RPBE//rev-vdW-DF2 run on formation of C2* and H* from CHC* on the Mo/N-terminated β-Mo2N(001) slab finished: transition-state energy relative to the adsorbed reactant = 1.14 eV
HSE run on interstitial B in a stack of monoclinic ZrO2(010) between TiN(001) electrodes with 5.5 more O per nm², 1.2 Å from the electrode's outer plane at interface 1, 9.2×10¹³ per cm² (remark: one site in one model; includes a wider rearrangement of the stack; not checked against measurements) finished: formation energy at the electrode's Fermi level (against α-rhombohedral B) = -1.61 eV
HSE06 on r²SCAN+rVV10 geometries run on Be-doped monoclinic ZrO2 (P21/c) with Be on 3.12% of cation sites and charge-compensating vacancies on 1.56% of O sites, clamped to the polar phase's (001) plane at -2% biaxial strain, in its own lowest orientation, one quasi-random Zr31BeO63 cell (remark: not checked against measurements) finished: calculated band gap (counting any defect levels) = 5.19 eV
transition-state theory on r²SCAN+rVV10 run on a-SiO2 with a surface OH coverage of 4.1 per nm², reaction O-H* + GeH4 → O-GeH3* + H2, 1.45 nm² cell, gas at 10 Pa (remark: this method missed its lab check on sticking probabilities; one patch of a glass that a learned potential made; the slab has a lower form) finished: decadic logarithm of the reverse reaction rate constant, k in s⁻¹, at 250 °C = -5.9, log10 of the reaction probability at 250 °C = -16.9
HSE run on 4H-carborundum, W interstitial (W_i), net spin 1 μB at charge +3 and 0 μB at charge +2 (remark: such energies were too low in their lab check) finished: vertical photoluminescence energy for electron capture at charge +3 = 2.13 eV, vertical optical ionization energy, electron to the conduction band, initial charge state +2 = 2.92 eV, Eem for hole capture at q = +2 (vertical, if radiative) = 0.22 eV, vertical optical ionization energy, hole to the valence band, initial charge state +3 = 1.01 eV
ωB97M-V/SMD//B3LYP-D4 run on first intermediate in the aqueous cleavage of the B-O bond of B(OH)2-OSi(OH)3 (a cluster model of borosilicate glass) by HF with acetic acid, 3 further explicit waters, etchant at 1 mol/L, its parts already together, associative path; at this point: adduct finished: B(central)–O(leaving) Wiberg index = 0.79, charge of the central B in Knizia's intrinsic atomic orbital scheme = 0.93 e, IAO charge on the leaving O = -0.90 e, B–F Wiberg index for the newly created bond = 0.61
rev-vdW-DF2 run on cyclo[CH2CH2CH2CH2CH2CH]* on Ru(0001) finished: Bader charge on the adsorbate (net) = -0.23 e, work function change upon adsorption at one adsorbate per 1.02 nm² = -0.91 eV, highest adsorbate normal-mode frequency (harmonic approximation) = 2969 cm^-1
r²SCAN run on amorphous In-Zn-O with In:Zn = 5:1, In atom (bonded to 5 O; 3.80 Å from the defect) at an O vacancy holding two H (charge +2; as one H on metal and a hydroxyl; the missing O was bonded to 4 In and 1 Zn; nearest metals Zn at 2.0 Å, In at 2.3 Å, In at 2.6 Å, In at 2.7 Å and In at 2.8 Å) (remark: such values missed their lab check, which had only other elements; a learned potential made the glass) finished: ¹¹⁵In C_Q = -274 MHz, asymmetry parameter η of the electric field gradient tensor = 0.89
binary-encounter-Bethe (BEB) theory on Hartree-Fock orbitals with an ωB97M-V threshold run on gaseous InH2(OiPr), name: dihydrido(isopropoxo)indium (remark: not checked against measurements) finished: Maxwellian electron-impact ionization rate coefficient at Te = 2 eV = 3.8e-16 m³/s, Maxwellian electron-impact ionization rate coefficient at Te = 3 eV = 3e-15 m³/s, Maxwellian electron-impact ionization rate coefficient at Te = 5 eV = 1.9e-14 m³/s, Maxwellian electron-impact ionization rate coefficient at Te = 10 eV = 9.9e-14 m³/s
transition-state theory on HSE06-D3(BJ)//r²SCAN+rVV10 run on β-Si3N4(0001) terminated with 6.0 NH2 and 6.0 NH groups per nm², reaction N-H* + SiCl4 → N-SiCl3* + HCl (first ligand exchange), 1.50 nm² cell (remark: r2SCAN+rVV10 missed its lab check on barriers; a lower path may exist) finished: base-10 logarithm of the rate constant (s⁻¹) at 400 °C, with the adsorbed state as the initial state = 11.1
r²SCAN run on aluminium nitride (P6_3mc), wurtzite structure, in compression along [2-1-10], other stresses relaxed finished: σ_true (compression positive) at compressive strain ε = 12% = 58.9 GPa, σ_true (compression positive) at compressive strain ε = 14% = 72.8 GPa
optB88-vdW//rev-vdW-DF2 run on SiIOC(CH3)(CHC(CH3)(O)) on a PtSi(011) surface with an outermost Si layer (Miller indices for b < a < c) (remark: the same calculation in rev-vdW-DF2 missed its lab check) finished: formation energy with gas-phase CH4, H2O, SiH4, HI and H2 molecules as reference = 1.26 eV